ZnCN$_{2}$ (#122), indium at the zinc position
functional: r²SCAN with HSE06 band edges
trap level E$_{t}$ − E$_{v}$ (-/+): 2.95 eV
trap depth E$_{c}$ − E$_{t}$ (-/+): 1.95 eV

Sc$_{5}$SbS$_{4}$ (#71)
functional: r²SCAN
cell volume per atom: 19.2 A^3/atom

Cd$_{0.5}$Zn$_{0.5}$GeP$_{2}$ (#122), random mixed crystal
functional: r²SCAN
cell volume per atom: 21.2 A^3/atom

europium niobium oxide EuNbO$_{3}$ (#74), (011) surface, a half-occupied layer of Nb termination above O
functional: r²SCAN
Nb surface-atom displacement along the outward normal, referenced to the slab center: -0.52 angstrom

C-type Y$_{2}$O$_{3}$, vacant yttrium site
functional: HSE
remark: the host may rearrange around v_Y(+2); a lower state of v_Y(+2) may be missing; another spin is within 0.1 eV
magnetic moment (q = +2): 3 μB

ordered Ga$_{0.25}$Al$_{0.75}$P (#215), phosphorus self-interstitial
functional: r²SCAN with HSE06 band edges
number of unpaired spins in charge state +3: 0.00
number of unpaired spins in charge state +1: 0.00
number of unpaired spins in charge state 0: 1
number of unpaired spins in charge state -1: 0.00

cotunnite-type CaF$_{2}$, (011) surface, F termination above F and Ca
functional: r²SCAN
energy of filled surface states above the top of the valence band: 0.41 eV
lowest empty surface level below the bottom of the conduction band: 0.85 eV
tensile surface stress τ averaged over in-plane directions: -0.2 N/m

Cu₂MgSiTe₄ (I4̄2m, no. 121), Si_Mg center, in the growth that favours it most
functional: r²SCAN+rVV10 with HSE06 band edges
remark: further charges may be stable
charge-state +2 formation energy (E$_{F}$ at the VB maximum): 0.42 eV
charge-state +1 formation energy (E$_{F}$ at the VB maximum): 0.81 eV
charge-state 0 formation energy (E$_{F}$ at the VB maximum): 1.46 eV
charge-state -2 formation energy (E$_{F}$ at the VB maximum): 4.50 eV

calcium tin oxide Ca$_{9}$Sn$_{3}$O$_{2}$ (#164), (10$\bar{1}$0) surface, 2 Ca termination above CaSnO, 2 Ca and CaSnO and, on the other side, CaSn termination above 2 Ca
functional: r²SCAN
γ$_{avg}$: 0.92 J m⁻²
average tensile surface stress (τ$_{11}$ + τ$_{22}$)/2: 0.5 N/m

ordered HgGe$_{0.5}$Si$_{0.5}$As$_{2}$ (#82), (110) surface, a half-occupied layer of As termination above HgGe
functional: r²SCAN+rVV10
E$_{vac}$ − E$_{F}$: 4.89 eV

titanium tantalum oxide Ti$_{3}$TaO$_{8}$ (#3), (001) surface, 2 O termination above Ti, Ti, 2 O, 2 O and Ta, from the bulk band edges
functional: r²SCAN
ionisation energy: 4.30 eV

shandite-type Pd$_{3}$Tl$_{2}$S$_{2}$, (10$\bar{1}$1) surface, a half-occupied layer of PdTl termination above S
functional: r²SCAN
γ$_{surf}$: 0.76 J m⁻²

Cs2KFeF6 (Fm-3m), (100) surface, ending in F over 2 Cs, from the bulk band edges
functional: HSE
ionisation energy: 7.28 eV

Ag$_{2}$SiO$_{3}$ (#19), (001) surface, Ag termination above O, from the bulk band edges
functional: r²SCAN
ionisation energy: 5.24 eV

chalcopyrite CdGeAs$_{2}$ (#122), (001) surface, a half-occupied layer of As termination above CdGe, from the bulk band edges
functional: HSE
ionisation energy: 5.21 eV

wurtzite-stannite Ag$_{2}$ZnSiS$_{4}$, aluminum at the silicon position
functional: r²SCAN with HSE06 band edges
trap level E$_{t}$ − E$_{v}$ (-/0): 0.53 eV
trap depth E$_{c}$ − E$_{t}$ (-/0): 2.01 eV

barium iridium oxide Ba$_{3}$IrO$_{5}$ (#71), (100) surface, Ba$_{3}$IrO$_{5}$ termination above Ba$_{3}$IrO$_{5}$
functional: r²SCAN
Ir surface-atom displacement along the outward normal, referenced to the slab center: 0.07 angstrom

β-Mo$_{2}$N, dilute Si dopant
functional: r²SCAN
remark: it replaces Mo; with a chemical potential of 0.0 eV for the replaced atom
solution energy relative to the elemental solute: 0.81 eV

zinc telluride ZnTe (#216), tellurium self-interstitial
functional: HSE
ZPL (e⁻ capture at q = +1): 1.97 eV
Franck–Condon shift for electron capture at charge +1: 0.18 eV
mean phonon energy E$_{ph}$ for capture of an electron by the +1 charge state: 20 meV
S (Huang–Rhys, lower bound) for e⁻ capture at q = +1: 8.9
classical activation energy for non-radiative electron capture by a centre of charge +1: 4.57 eV
vertical emission energy for radiative electron capture by the +1 state: 1.79 eV

α-Ta$_{3}$P, (100) surface, TaP termination above Ta
functional: r²SCAN
P surface-atom displacement along the outward normal, referenced to the slab center: -0.05 angstrom
Ta surface-atom displacement along the outward normal, referenced to the slab center: -0.17 angstrom

B3 AlAs, tellurium at the arsenic position next to silicon at the aluminum position
functional: r²SCAN
trap level E$_{t}$ − E$_{v}$ (0/2+): 1.08 eV

rhombohedral LaAlO$_{3}$ (#167), nitrogen at the oxygen position next to calcium at the lanthanum position
functional: HSE
magnetic moment (q = +4): 0 μB
magnetic moment (q = +3): 1 μB
magnetic moment (q = +2): 0 μB
magnetic moment (q = -1): 1 μB
magnetic moment (q = -2): 0 μB

Ruddlesden-Popper K$_{3}$Zn$_{2}$F$_{7}$, lithium at the zinc position
functional: r²SCAN with HSE06 band edges
remark: further charges may be stable
number of unpaired spins in charge state 0: 1
number of unpaired spins in charge state -1: 0.00

monoclinic HfO2 (P21/c), Si on Hf's site next to W on Hf's site
functional: r²SCAN
remark: some electrons of Si_Hf–W_Hf(-3) may be the host's own
trap level E$_{t}$ − E$_{v}$ (3-/2-): 4.74 eV
trap level E$_{t}$ − E$_{v}$ (4-/3-): 4.81 eV

vanadium fluoride VF$_{4}$ (#14), (20$\bar{1}$) surface, F termination above F, F, V and F
functional: r²SCAN+U+rVV10
local moment on the vanadium atoms nearest the surface: 0.72 μB

ZnNi$_{2}$O$_{3}$(O$_{2}$) (#12)
functional: r²SCAN+U
net magnetization: 0.00 μB per atom

Sr2PdCuGa4 (Amm2), (001) surface, ending in Sr over 2 Ga
functional: r²SCAN
E$_{vac}$ − E$_{F}$: 2.28 eV

La$_{2}$(SeO$_{3}$)$_{3}$ (#62), hydrogen interstitial defect
functional: r²SCAN with HSE06 band edges
trap level E$_{t}$ − E$_{v}$ (-/+): 3.15 eV
trap depth E$_{c}$ − E$_{t}$ (-/+): 1.90 eV

BaSF (C2/m), (110) surface, ending in Ba over F
functional: r²SCAN
γ$_{surf}$: 0.45 J m⁻²

Pt$_{0.75}$Pd$_{0.25}$Ge (#62), random mixed crystal
functional: r²SCAN
ΔH$_{f}$: -0.47 eV atom⁻¹

lithium indium molybdenum oxide LiInMo$_{3}$O$_{8}$ (#156), magnesium at the indium position
functional: r²SCAN with HSE06 band edges
remark: further charges may be stable
trap level E$_{t}$ − E$_{v}$ (-/0): 0.72 eV
trap depth E$_{c}$ − E$_{t}$ (-/0): 1.96 eV

cubic In$_{2}$O$_{3}$, vacant oxygen site next to nitrogen at the oxygen position
functional: HSE
magnetic moment (q = +1): 0 μB